crystal, symmetry, method, result
Ga₈PAs₆Sb, "R3m, no. 160", PET-OMat-S (machine-learned potential), Hill-averaged shear modulus G_H 36.85 GPa; VRH-averaged elastic modulus E 91.19 GPa; C11 111.9 GPa; C12 33.07 GPa; C13 27.32 GPa; C33 121.8 GPa
Pb7Se4Te3, R3m, MACE-MPA-0 (machine-learned potential), Hill-averaged shear modulus G_H 21.28 GPa; VRH-averaged elastic modulus E 54.46 GPa; C11 68.01 GPa; C12 23.89 GPa; C13 31.87 GPa; C33 59.43 GPa
Sr2ScNbO6, C2/m, PBEsol, Hill-averaged shear modulus G_H 67.14 GPa; VRH-averaged elastic modulus E 176.8 GPa; Poisson's ratio (Hill) 0.316; polycrystalline longitudinal sound velocity 6.905 km/s; aggregate shear-wave velocity V_S 3.578 km/s
chalcopyrite BeSiAs₂, -, PBEsol, Hill-averaged shear modulus G_H 58.26 GPa; VRH-averaged elastic modulus E 141.3 GPa; C11 138.6 GPa; C12 53.54 GPa; C13 53.40 GPa